First-principles data

LaCoAs2 [P4/nmm], no spin | r2SCAN | enthalpy of formation: -0.89 eV per atom